Simulation summary

crystal, space group, system, experiment, theory, remark, result
chalcopyrite cadmium germanium arsenide, -, "Ag incorporated on the Ge sublattice (Ag_Ge), 1/8 substitution", "undoped CdGeAs2 (chalcopyrite, I-42d): band gap = 0.53 eV (298 K)", TASK, -, theoretical widest gap near the Fermi level 0.319 eV; theoretical gap between filled and empty levels 0.000 eV
Cs2Ni3S4, P63/mmc, "Bi substituting for Ni, 1 in 12", -, DD-r2SCANH, "doubtful: the run may have ended in a false, metastable or unconverged electronic or spin state", theoretical widest gap near the Fermi level 0.823 eV; net spin moment of the cell 0.000 μB; largest spin moment on one atom 0.000 μB
LaAgCdP₂, "P3m1, #156", "neutral Cd antisite on the P site (Cd_P) (next to 1 Ag, 3 Cd and 3 La), 30 atoms/cell", -, r²SCAN, -, theoretical widest gap near the Fermi level 0.260 eV; theoretical gap between filled and empty levels 0.000 eV
monoclinic indium vanadate, "C2/m, #12", "Nb incorporated on the In sublattice (Nb_In) (site 1 of 2), Nb doping level: 12.5%", -, HISS, -, theoretical widest gap near the Fermi level 3.667 eV; theoretical gap between filled and empty levels 3.667 eV; net spin moment of the cell 2 μB; largest spin moment on one atom 0.746 μB